{"formula": "chlorinated monoclinic HfO2(-111), with 2.3 terminal Cl and 6.9 bridging Cl per nm²", "xc": "HSE06//r²SCAN+rVV10", "remark": "a thin slab's edges, which may be those of its other face", "EV relative to E_vac [eV]": -8.44, "vacuum-aligned conduction band minimum [eV]": -4.04}
{"formula": "free-standing monolayer 1T-PtSe2", "xc": "rev-vdW-DF2", "remark": "such values missed their lab check", "absolute valence band edge energy on the vacuum scale [eV]": -5.86}
{"formula": "free-standing monolayer 1T-ZrS2", "xc": "r²SCAN+rVV10 + SOC", "remark": "such values missed their lab check", "absolute valence band edge energy on the vacuum scale [eV]": -6.76}
{"formula": "bare monoclinic ZrO2(001)", "xc": "r²SCAN+rVV10", "remark": "the surface is metastable, as it has a lower form; a thin slab's edges, which may be those of its other face", "EV relative to E_vac [eV]": -7.34, "vacuum-aligned conduction band minimum [eV]": -3.36}